Calculated properties

Compound; Symmetry; Method; Result
RbBiFe2O5; Cmc21; r²SCAN+rVV10; cell volume per atom 15.0 A^3/atom
TlI7; P4/mbm, #127; r²SCAN+rVV10; ΔHf -0.16 eV/atom
LiReO4; Cmc21; r²SCAN+U; calculated electronic band gap 4.85 eV
Ca7Co3O10; P1, #1; r²SCAN+U; ΔHf -2.62 eV/atom